Computed values

We ran RPBE//r2SCAN+rVV10 on the removal of one surface atom as Al(g) on S-adsorbed Al(100) (θ = 0.8 S/nm², initially adsorbate-free surface) (1.27 nm² cell) (remark: not checked against measurements; an upper bound) and found that its minimum removal energy over the sites sampled, any ligands coming from the surface is 3.15 eV.